Computed values

DFT-r2SCAN gives SrAl2Ga2 (P-3m1) a formation energy of -0.2 eV per atom.
DFT (LDA) predicts that orthorhombic O6Sr2TiZr (#25) (remark: doubtful: it includes the strain energy of another functional's geometry) has a formation energy of -3.5 eV per atom.
DFT (LDA) predicts that hexagonal BrPW (#187) (remark: doubtful: it includes the strain energy of another functional's geometry) has a formation energy of 0.0 eV per atom.
DFT-PBEsol gives tetragonal Al2BiLaO6 (#132) a formation energy of -2.8 eV per atom.
DFT-PBEsol gives orthorhombic Nd2O4Pt (#69) a formation energy of -2.1 eV per atom.
DFT-PBEsol gives rhombohedral BiLi2NbS6 (#148) a formation energy of -0.6 eV per atom.
PET-OMat-S (machine-learned potential) predicts that Mo4S4Se3Te (P3m1) (remark: doubtful: it includes the strain energy of another functional's geometry) has a formation energy of -0.7 eV per atom.
DFT-PBE predicts that rhombohedral B6Co2Dy5 (#166) has a formation energy of -0.5 eV per atom.
DFT-PBE predicts that monoclinic MgO2Zn (#8) (remark: doubtful: the cell isn't fully relaxed) has a formation energy of -2.0 eV per atom.
AM05 gives rhombohedral Ga3In2P5 (#160) a formation energy of -0.3 eV per atom.
PET-OMat-S (machine-learned potential) predicts that trigonal AlBNP (#156) has a formation energy of -0.8 eV per atom.
PET-MAD-S 1.6 (machine-learned potential) gives InGaSbAs (R3m) a formation energy of -0.2 eV per atom.
DFT-PBEsol gives ZrTa2C3 (C2/c) (remark: doubtful: it includes the strain energy of another functional's geometry) a formation energy of -0.8 eV per atom.
MACE-MPA-0 (machine-learned potential) gives orthorhombic Nb3P4Ta (#25) a formation energy of -1.0 eV per atom.
DFT-PBE predicts that a sheet of CrO6W has a formation energy of -1.8 eV per atom.
DFT-PBE predicts that trigonal CGe3 (#156) has a formation energy of 0.6 eV per atom.
DFT-r2SCAN predicts that tetragonal As3GaIn2 (#119) (remark: doubtful: it includes the strain energy of another functional's geometry) has a formation energy of -0.4 eV per atom.
PBEsol+D3(BJ) predicts that HgCdSeTe (Pmm2) has a formation energy of -0.2 eV per atom.
DFT-r2SCAN predicts that KYPdO3 (Imm2) has a formation energy of -2.1 eV per atom.
DFT-PBEsol gives cubic AuNi2Sn (#221) (remark: doubtful: it includes the strain energy of another functional's geometry) a formation energy of -0.1 eV per atom.
MACE-MPA-0 (machine-learned potential) gives orthorhombic FeNi2Pt3 (#47) a formation energy of -0.2 eV per atom.
DFT-PBE predicts that MgCd2Zn3Se6 (P31m) (remark: doubtful: it includes the strain energy of another functional's geometry) has a formation energy of -0.7 eV per atom.
SevenNet-0 (machine-learned potential) gives a sheet of GeSb2Te4 (remark: doubtful: it includes the strain energy of another functional's geometry) a formation energy of -0.1 eV per atom.
PET-OMat-S (machine-learned potential) predicts that Si5GeP8 (Pm) has a formation energy of 0.0 eV per atom.
DFT-r2SCAN gives RhPt2 (Immm) (remark: doubtful: it includes the strain energy of another functional's geometry) a formation energy of 0.0 eV per atom.
PBE+D3(BJ) gives LiAgO (F-43m) a formation energy of -0.7 eV per atom.
vdW-DF-cx gives tetragonal BClN2Sn (#119) a formation energy of -0.4 eV per atom.
PBE+U predicts that monoclinic Co2Cs4K2O5 (#12) has a formation energy of -1.4 eV per atom.
DFT-PBEsol gives orthorhombic Au8S (#71) (started as Imm2) a formation energy of 0.3 eV per atom.
vdW-DF-cx predicts that rhombohedral BiGaGe3Te6 (#160) (remark: doubtful: it includes the strain energy of another functional's geometry) has a formation energy of -0.2 eV per atom.
DFT-PBE predicts that rhombohedral CrMo2N3 (#155) (remark: doubtful: it includes the strain energy of another functional's geometry) has a formation energy of -0.4 eV per atom.
DFT-r2SCAN predicts that triclinic HfSe8Zr3 (#1) has a formation energy of -1.5 eV per atom.